Calculated properties

When Sr3MnFeO7 [Cmmm] is calculated with DFT-r2SCAN, the net spin moment is 0.58 μB/atom.

We ran DFT-PBEsol on Cs2Li2RhO4 [Immm] (under biaxial strain of +3% in the (001) plane, other dimensions fixed) and found that its net spin moment is 0.11 μB/atom.